Simulation summary

At the PET-OMAD-S (machine-learned potential) level, ZrTiHf2O8 (Immm) shows a shear modulus (VRH average) of 82.70 GPa, a VRH-averaged elastic modulus E of 219.7 GPa, a ν_H of 0.328, a v_L (polycrystal) of 6.682 km/s, a polycrystalline shear wave velocity of 3.379 km/s and a θ_D^el of 493.7 K.
At the r2SCAN level, tetragonal InNbTa2 (P4/mmm, #123) (remark: doubtful) shows a Fermi-surface average of v_F of 3.751 10⁵ m/s, a Drude plasma frequency for light polarized along c of 3.093 eV and a ρ_0λ along c of 25.13 10⁻¹⁶ Ω m².
According to r2SCAN, tetragonal LaO2SSc (P4mm, #99) has an atomic volume of 18 Å^3/atom.
According to HSE06, orthorhombic As3Cs4PZn4 (Imm2, #44) has a mean interatomic distance between arsenic and its 3 nearest neighbouring atoms of 2.465 Å.